Calculated properties

Q: What does LAK + Boltzmann transport give for hcp Ru(10-10) with one adsorbed Cl atom per cell (cut with its top layer 0.78 Å above the next, 92 Å² surface cell) (remark: the same calculation in r2SCAN missed its lab check)?
A: The fraction of drift momentum lost in surface scattering, 1 - p (0 if specular) is 0.637, the surface-scattering contribution to the resistivity–thickness product per surface, thick-film limit, averaged over current directions is 4.31 μΩ cm nm, the surface-scattering contribution to the resistivity–thickness product per surface, thick-film limit, current along [1-210] is 5.31 μΩ cm nm, the surface-scattering contribution to the resistivity–thickness product per surface, thick-film limit, current along [0001] is 3.30 μΩ cm nm, the defect cross-section for diffuse scattering is 16.7 Å² and the ρt (defective) − ρt (clean), scaled to an areal defect density of 1 nm⁻² is 1.13 μΩ cm nm.